First-principles data

With PBEsol, we obtain for CuAgCo (Imm2) a maximum distance from Ag to its first-shell neighbors of 2.659 Å.
With PBEsol, we obtain for AgRb2Sb (Cmcm) a maximum distance from Ag to its first-shell neighbors of 2.674 Å.
Calculations on AgNa3H4O4 (Cm) (uniaxial strain ε = -0.75% along [010]) with PBEsol yield a maximum distance from Ag to its first-shell neighbors of 2.615 Å.
Calculations on Sn2In2Ag (Fmm2) with PBEsol yield a maximum distance from Ag to its first-shell neighbors of 3.553 Å.
Calculations on AlAgOSe (Pmm2) with PBE+D3(BJ) yield a maximum distance from Ag to its first-shell neighbors of 2.906 Å.
With PBEsol, we obtain for Ag5PS4Cl2 (Amm2) (+2% uniaxial strain along [001]) a maximum distance from Ag to its first-shell neighbors of 2.598 Å and a mean lateral strain ε_lat of -0.726 %.
With rev-vdW-DF2, we obtain for MoHfAg2F12 (Cmmm) (at 3 gigapascals) a maximum distance from Ag to its first-shell neighbors of 2.239 Å and a ΔV/V of -11.53 %.
With PBE, we obtain for silver sesquioxide (Fdd2) (uniaxial strain ε = +1.6% along [001]) a maximum distance from Ag to its first-shell neighbors of 2.074 Å and a mean lateral strain ε_lat of -0.423 %.
With r²SCAN, we obtain for SnIn2AgAu4 (Pmm2) (uniaxial strain ε = -2.25% along [100]) a maximum distance from Ag to its first-shell neighbors of 3.020 Å and a mean lateral strain ε_lat of 0.767 %.
Calculations on Ag3Sb (Pmm2) (-2% uniaxial strain along [001]) with r²SCAN yield a maximum distance from Ag to its first-shell neighbors of 3.332 Å and a mean lateral strain ε_lat of 0.843 %.
With PBE, we obtain for Sn4Ni4CuAg7 (Pm) (biaxial ε∥ = -2%, (010) plane) a maximum distance from Ag to its first-shell neighbors of 3.101 Å and a strain along the (010) plane normal of 2.105 %.
With PBEsol, we obtain for InAgSTe (I2_12_12_1) (uniaxial strain ε = -2.25% along [010]) a maximum distance from Ag to its first-shell neighbors of 2.756 Å and a mean lateral strain ε_lat of 1.017 %.
With PBEsol, we obtain for Sn4AuPd6Ag (C2/m) (biaxial ε∥ = +2%, (001) plane) a maximum distance from Ag to its first-shell neighbors of 3.164 Å and a strain along the (001) plane normal of -3.022 %.
With LDA, we obtain for AgSnF6 (P-1) (+1.5% biaxial strain in the (001) plane) a maximum distance from Ag to its first-shell neighbors of 2.083 Å and a strain along the (001) plane normal of -1.448 %.
Calculations on Ag2AsO3F (C2/c) (uniaxial strain ε = -4.5% along [100]) with PBEsol yield a maximum distance from Ag to its first-shell neighbors of 2.811 Å and a mean lateral strain ε_lat of 2.594 %.
Calculations on In2Cu3Ag (Amm2) (biaxial ε∥ = +1.2%, (001) plane) with PBEsol yield a maximum distance from Ag to its first-shell neighbors of 3.287 Å and a strain along the (001) plane normal of -1.227 %.
With PBEsol, we obtain for Ag3InO2 (Cmce) (biaxial ε∥ = -1%, (100) plane) a maximum distance from Ag to its first-shell neighbors of 2.059 Å.
Calculations on Sn2CuAg5 (Pm) (uniaxial strain ε = +1% along [001]) with PBEsol yield a maximum distance from Ag to its first-shell neighbors of 3.050 Å.
With PBEsol, we obtain for Sn2Ni3Ag2 (Cm) (biaxial ε∥ = -4.5%, (010) plane) a maximum distance from Ag to its first-shell neighbors of 3.250 Å and a strain along the (010) plane normal of 5.477 %.
Calculations on Al4ZnAg2Pd (Amm2) (biaxial ε∥ = +0.8%, (010) plane) with PBEsol yield a maximum distance from Ag to its first-shell neighbors of 2.995 Å and a strain along the (010) plane normal of -0.888 %.
With PBE, we obtain for Ta2LiAgO6 (Cmmm) (at 3 gigapascals) a maximum distance from Ag to its first-shell neighbors of 2.741 Å and a ΔV/V of -1.849 %.
Calculations on AgW3 (P2/m) (biaxial ε∥ = -0.5%, (001) plane) with PBE yield a maximum distance from Ag to its first-shell neighbors of 3.288 Å and a strain along the (001) plane normal of 0.655 %.
With PBE, we obtain for AgLiGeO3 (Pmm2) (uniaxial strain ε = -1% along [001]) a maximum distance from Ag to its first-shell neighbors of 2.506 Å and a mean lateral strain ε_lat of 0.185 %.
Calculations on monoclinic disilver carbonate (biaxial ε∥ = +3%, (100) plane) with PBEsol yield a maximum distance from Ag to its first-shell neighbors of 2.429 Å and a strain along the (100) plane normal of -2.704 %.